Calculated properties

With HSE06 hybrid DFT, we obtain for tetragonal RuAl8 intermetallic (I4/mmm) a density of electronic states g(E) within roughly 0.2 eV on either side of the Fermi level of 0.370 states/eV per atom.

Calculations on the (110) facet of orthorhombic YZr2Ga intermetallic (Cmcm) (film 12.5 angstroms in thickness) with HSE12s yield a density of electronic states g(E) within roughly 0.2 eV on either side of the Fermi level of 0.843 states/eV per atom.

With DFT (PBEsol), we obtain for the (11-20) facet of hexagonal CaYPt4In2 intermetallic (P-6m2) (film 6.8 angstroms in thickness) (remark: doubtful) a density of electronic states g(E) within roughly 0.2 eV on either side of the Fermi level of 0.395 states/eV per atom.

With HSE06 hybrid DFT, we obtain for the (10-10) surface of HfZr2Co3 (P-3m1) (3.8 Å film) a density of electronic states g(E) within roughly 0.2 eV on either side of the Fermi level of 0.379 states/eV per atom, a spin polarization near the Fermi level of 50.17 % and a highest spin moment of any atom of 1.632 μ_B.

With HSEsol, we obtain for tetragonal Sc3BiTe2 (scandium bismuth telluride) (I4/mmm) a density of electronic states g(E) within roughly 0.2 eV on either side of the Fermi level of 0.500 states/eV per atom.

Calculations on the (100) facet of orthorhombic La2Cu2O5 (lanthanum copper oxide) (Pbam) (film 8.1 angstroms in thickness) with DFT (PBEsol) yield a density of electronic states g(E) within roughly 0.2 eV on either side of the Fermi level of 0.421 states/eV per atom.

Calculations on tetragonal PtPd4Ni4 intermetallic (I4/mmm) with DFT (PBEsol) yield a density of electronic states g(E) within roughly 0.2 eV on either side of the Fermi level of 1.555 states/eV per atom, a spin polarization near the Fermi level of -71.51 %, a Voigt–Reuss–Hill shear modulus of 80.47 GPa, a VRH Young's modulus of 214.8 GPa, a c11 of 335.4 GPa and a c12 of 137.6 GPa.

With r2SCAN meta-GGA, we obtain for monoclinic Nb4Ru5Co intermetallic (C2/m) a density of electronic states g(E) within roughly 0.2 eV on either side of the Fermi level of 0.535 states/eV per atom.

Calculations on monoclinic Ca5Ag intermetallic (C2/m) with OFR2 yield a density of electronic states g(E) within roughly 0.2 eV on either side of the Fermi level of 1.038 states/eV per atom.

With DFT (PBEsol), we obtain for the (110) facet of tetragonal HfZr4C5 (hafnium zirconium carbide) (I4/mmm) (film 9.3 angstroms in thickness) a density of electronic states g(E) within roughly 0.2 eV on either side of the Fermi level of 0.177 states/eV per atom.

With r2SCAN meta-GGA, we obtain for the (11-20) facet of rhombohedral CoPt3Cu3 intermetallic (R3m) (film 6.6 angstroms in thickness) a density of electronic states g(E) within roughly 0.2 eV on either side of the Fermi level of 0.833 states/eV per atom, a spin polarization near the Fermi level of -8.87 % and a highest spin moment of any atom of 2.118 μ_B.

Calculations on the (100) facet of orthorhombic Mg3IrCu intermetallic (Cmcm) (film 6.7 angstroms in thickness) with DFT (PBEsol) (remark: doubtful: the cell's symmetry or starting geometry may have kept it from a lower structure) yield a density of electronic states g(E) within roughly 0.2 eV on either side of the Fermi level of 0.471 states/eV per atom.

Calculations on the (010) facet of orthorhombic Au3Ag4 intermetallic (Immm) (film 6.1 angstroms in thickness) with HSE06 hybrid DFT (remark: doubtful) yield a density of electronic states g(E) within roughly 0.2 eV on either side of the Fermi level of 0.308 states/eV per atom.

With DFT (PBEsol), we obtain for the (001) facet of monoclinic TiBi4 intermetallic (C2/c) (film 4.5 angstroms in thickness) a density of electronic states g(E) within roughly 0.2 eV on either side of the Fermi level of 0.586 states/eV per atom.

With HSE06 hybrid DFT, we obtain for trigonal LiYbCu2P2 (lithium ytterbium copper phosphide) (P-3m1) a density of electronic states g(E) within roughly 0.2 eV on either side of the Fermi level of 0.347 states/eV per atom.

With DFT (PBEsol), we obtain for tetragonal TiNi4Al5 intermetallic (P4/mmm) a density of electronic states g(E) within roughly 0.2 eV on either side of the Fermi level of 0.492 states/eV per atom, a Voigt–Reuss–Hill shear modulus of 84.68 GPa, a VRH Young's modulus of 215.5 GPa, a c11 of 227.6 GPa, a c12 of 121.4 GPa and a c13 of 125.8 GPa.